First-principles data

Q: What does PET-OMat corrected by r2SCAN, by heating in classical dynamics give for TbBO3 in R-3c, No. 167 (temperature: 1200)?
A: The transition temperature Ttr for the first symmetry change of the mean structure (MD, DFT-corrected interatomic potential) is 600 K.

Task: estimate the PET-OMat corrected by r2SCAN, by heating in classical dynamics result for UO3 in Pnma (temperature: 1200).
Answer: transition temperature Ttr for the first symmetry change of the mean structure (MD, DFT-corrected interatomic potential) 488 K